formula & space group & functional & result \\
\hline
YPd2Pt & P4/mmm & r2SCAN & volume-normalised absorption cross-section of a small spherical particle in water over 400–700 nm 9.6 μm²/μm³; volume-normalised absorption cross-section of a small spherical particle in water over 700–1350 nm 6.0 μm²/μm³ \\
K$_{3}$Rh$_{2}$O$_{6}$ & No. 148 & r2SCAN & magnetization 0.20 T; spin polarization ratio at the Fermi level -98 % \\
Fe$_{3}$NiAl$_{4}$ & No. 123 & r2SCAN & 3d orbital population per Fe atom (occupied states) 6.8; Fe 3d-band center vs. E$_{F}$ (occupied states) -2.87 eV; 3d orbital population per Ni atom (occupied states) 9.0; Ni 3d-band center vs. E$_{F}$ (occupied states) -2.56 eV; 3p orbital population per Al atom (occupied states) 2.5; Al 3p-band center vs. E$_{F}$ (occupied states) -4.38 eV \\
Ca$_{6}$As$_{2}$PS & No. 14 & HSE06 & theoretical band-gap energy 0.00 eV \\
Sc$_{3}$Ni$_{2}$Au & No. 123 & r2SCAN & volume-normalised absorption cross-section of a small spherical particle in water over 400–700 nm 22 μm²/μm³; volume-normalised absorption cross-section of a small spherical particle in water over 700–1350 nm 9.5 μm²/μm³ \\
SrMnGe$_{2}$ & No. 11 & r2SCAN & g(E$_{F}$) 0.33 per eV per atom \\
AgAu$_{4}$Zn$_{5}$ & No. 123 & r2SCAN & main component V$_{zz}$ of the EFG tensor at Ag -0.96 ×10²¹ V/m²; EFG asymmetry (Ag) 0.00 \\
Sr2CrVO6 & Fm-3m & r2SCAN+U shifted to the HSE06 gap & refractive index in the long-wavelength limit 2.57; electronic contribution to the dielectric constant 6.60; refractive index n (λ = 589 nm) 2.98; absorption threshold for vertical transitions at α = 1 μm⁻¹ 2.61 eV; theoretical absorption onset energy minus bandgap 0.76 eV; absorption threshold for vertical transitions at α = 10 μm⁻¹ 2.66 eV \\
SrRhSn & No. 129 & r2SCAN+rVV10 & real relative permittivity (n² − k²) at 633 nm -4.8; imaginary part of the relative permittivity at 633 nm 17 \\
Ca$_{2}$Cu$_{3}$Ga$_{5}$ & No. 115 & r2SCAN & reflectance at 450 nm 62 %; reflectance at 550 nm 63 %; reflectance at 633 nm 64 %; reflectance at 650 nm 65 % \\
NaTcCl$_{5}$ & No. 15 & r2SCAN+rVV10 & m$_{e}$* (DOS) 5.5 m_0; electron effective density of states (Nc) at 300 K 3.2e+20 cm^-3; ΔE to next CB (same spin) 0.00 eV; hole effective mass 2.1 m_0; hole density-of-states effective mass 2.2 m_0; effective density of states for holes at T = 300 K 8.4e+19 cm^-3 \\
ErOsB2 & Pnma & r2SCAN & 5d orbital population per Er atom (occupied states) 2.2; Er 5d-band center vs. E$_{F}$ (occupied states) -3.21 eV; 5d orbital population per Os atom (occupied states) 6.8; Os 5d-band center vs. E$_{F}$ (occupied states) -3.26 eV; 2p orbital population per B atom (occupied states) 2.5; B 2p-band center vs. E$_{F}$ (occupied states) -4.42 eV \\
BiSiF$_{7}$ & No. 4 & r2SCAN & shear modulus 31.4 GPa; Young's modulus 77.5 GPa; ν 0.23; density 5.18 g/cm³; B 45.1 GPa; elastic anisotropy index Aᵁ 2.1 \\
Cr4Mn2Al3C3 & C2/c & r2SCAN & magnetic moment per atom 0.00 Bohr magnetons per atom \\
Nb2Pd8In & C2/m & r2SCAN & plasma energy 2.77 eV; root-mean-square Fermi velocity 2.88 ×10⁵ m/s; electrical resistivity times electron MFP 20.4 ×10⁻¹⁶ Ω m²; minimum plasma frequency 2.39 eV; ħω_p (max) 2.95 eV; ρλ product along the best axis 18.2 ×10⁻¹⁶ Ω m² \\
K$_{4}$WO$_{5}$ & No. 2 & r2SCAN & cohesion energy calculated with SO coupling 4.64 eV atom⁻¹ \\